Computed values

PBEsol gives Tl2SrPb2Se4 in C2/m (remark: without LO-TO splitting) a highest phonon wavenumber at q = 0 (without LO–TO splitting) of 167 1/cm.
r2SCAN predicts that LiCo₂Si in Fm-3m (remark: without LO-TO splitting) has a highest phonon wavenumber at q = 0 (without LO–TO splitting) of 554 1/cm.